Computed values

formula; space group; functional; static dielectric constant
LaBiO2Se; P21/m; DFT (r2SCAN); 28.8